{"compound": "ordered Hf0.5Zr0.5O2", "space_group": "No. 7", "system": "Cr dopant on a Hf site, polar orthorhombic phase, Hf and Zr in alternate (001) planes, charge 0, spin 1, about C1 symmetry, nucleus: Zr with 7 O at 2.04 to 2.33 Å, 3.34 Å from the atom with the most spin", "method": "DD-PBE0 on HSE06 geometries", "remark": "hardly checked against measurements for such a metal; the isotropic part is numerically unsure by about 3 MHz; the isotropic part lacks core polarization", "isotropic hyperfine parameter a for zirconium-91 [MHz]": -4.69}
{"compound": "monoclinic zirconium(IV) oxide", "space_group": "No. 14", "system": "Tc dopant on a Zr site, charge -1, spin 1, about C1 symmetry, nucleus: Zr with 7 O at 2.06 to 2.28 Å, 3.34 Å from the atom with the most spin", "method": "HSE06", "remark": "hardly checked against measurements for such a metal; the isotropic part is numerically unsure by about 3 MHz; the isotropic part lacks core polarization", "isotropic hyperfine parameter a for zirconium-91 [MHz]": -4.24}